First-principles data

Within r²SCAN, RuBaH8 (space group P4/nnc, No. 126) is found to have a net magnetic moment of 0.00 μB per atom.

Within r²SCAN, Na3InP2O8 (space group C2/m, No. 12) is found to have a net magnetic moment of 0.00 μB per atom.

Within r²SCAN, AlVF6 (space group R-3) is found to have a net magnetic moment of 0.25 μB per atom.

ReBaO3N (space group P41, No. 76) was studied in HSE, where its net magnetic moment equals 0.00 μB per atom.

Ni4TeO8 (space group C2/m, No. 12) was studied in r2SCAN+U, where its net magnetic moment equals 0.15 μB per atom.

Within r2SCAN+U+rVV10, rutile molybdenum dioxide is found to have a net magnetic moment of 0.67 μB per atom.

Within r²SCAN, rhodium vanadate (space group P21, No. 4) is found to have a net magnetic moment of 0.00 μB per atom.

BiBa2Cs2I3 (space group R-3m, No. 166) was studied in r²SCAN, where its net magnetic moment equals 0.00 μB per atom.

CrMn (space group Pm-3m) was studied in GGA-PBE, where its net magnetic moment equals 0.20 μB per atom.

Within r²SCAN, ZnMgBaN2 (space group P-3m1, No. 164) is found to have a net magnetic moment of 0.00 μB per atom.

Within r²SCAN, lorándite TlAsS2 is found to have a net magnetic moment of 0.00 μB per atom.

Within r²SCAN, NiCo4Sc (space group F-43m, No. 216) is found to have a net magnetic moment of 1.14 μB per atom.